Computed values

[DFT (LDA)] β-germanium nitride (P6₃/m), relaxed from P63/m: atomic volume = 12.3 Å^3/atom